GGA-PBEsol run on indium gallium nitride (InGa5N6) [P31m], (10-10) face, 9.7 Å film finished: conduction band minimum below the vacuum level = 4.54 eV
GGA-PBE run on scandium tantalum niobium nitride (Sc2TaNbN4) [P-6m2], (11-20) face, 6.2 Å film finished: average nearest-neighbor distance = 2.076 Å, distance between the top and bottom atomic planes of the slab = 4.581 Å, min. internuclear distance = 1.958 Å
PET-OMat-S (machine-learned potential) run on mercury zinc telluride (Hg2ZnTe3) [Imm2], (0 1 0) face, 6.7 Å film finished: specific surface energy = 0.13 J/m²
GGA-PBEsol run on Nb2CN [Pmm2] finished: unit cell dimension a = 2.846 Å, unit-cell edge length b = 2.984 Å, c-axis length = 5.160 Å
r²SCAN run on In2NSb(11-20) surface [R3m], 3.9 Å film (remark: doubtful: it includes the strain energy of another functional's geometry) finished: specific surface energy = 0.18 J/m²
GGA-PBEsol run on calcium aluminum silicide (CaAlSi), (11-20) slab, about 10 Å thick (on the ordered crystal's own axes), with Ba for the outermost Ca finished: average DOS within approximately ±0.2 eV of the Fermi level = 0.488 states/eV per atom
GGA-PBEsol run on magnesium orthosilicate (Mg2SiO4) [Pbam], (0 1 0) face, 13.2 Å film finished: average nearest-neighbor distance = 1.849 Å, distance between the top and bottom atomic planes of the slab = 11.98 Å, min. internuclear distance = 1.721 Å
PET-OMAD-S (machine-learned potential) run on lead(II) bromide (PbBr2) [P42/mnm] finished: ΔEf = -1.00 eV atom⁻¹; vs lab value: PbBr2 (Pnma): formation enthalpy = -279 kJ/mol (298 K)